Formula, Symmetry, Case, Functional, Remark, E_vac − EF [eV], measured
CoNiSi2, Pmn2_1, "(010) slab, 15.4 Å slab", WC, -, 4.82, -
LaPt2GeSi, P4/nmm, "(100) surface, 6.5 Å film", PW91, -, 3.99, -
InSn, P6_3/mmc, "(10-10) slab, 15.9 Å slab", DFT (PBEsol), -, 4.07, -
LiFeP, P4/nmm, "(100) slab, 9.2 Å slab", WC, doubtful, 4.30, -
Ta3NbC4, P4/mmm, "(110) surface, 6.7 Å film", DFT (PBE), -, 3.46, -
Ta2GaC, -, "(10-10)-oriented film, about 8 Å thick, orientation given in the ordered crystal's axes, with magnesium in place of the outermost gallium", DFT (PBEsol), -, 4.03, -
ordered Hf0.5Ti0.5N, P4/mmm, "(110) slab, 8.8 Å slab", DFT (PBE), -, 2.24, -
MnFeNi2, P4/mmm, "(110) slab, 7.4 Å slab", DFT (PBE), -, 4.41, -
CuZnSe2, R3m, "(11-20) slab, 3.9 Å slab", PBE+D3(BJ), -, 5.70, -
Mo, Im-3m, "(001) surface, 7.9 Å film", WC, -, 4.03, "work function 4.5 eV (single crystal, (001) face, thermionic emission)"
TiFe, -, "(110)-oriented film, thickness of about 8 Å, with substitution of the outermost Fe by Ru", DFT (r2SCAN), -, 4.76, -
Hf2TiSe3Te3, Cm, "two-dimensional (2D) nanosheet, 2 layers thick", DFT (r2SCAN), -, 4.96, -